AlPtNiMn [F$\bar{4}$3m]; HSE06 (remark: doubtful: the cell is unstable against strain in DFT); c$_{11}$ 72.61 GPa; c$_{12}$ 193.3 GPa; c$_{44}$ 101.8 GPa
AlGa$_3$N$_3$As [P3m1]; r2SCAN; V/N 14 A^3/atom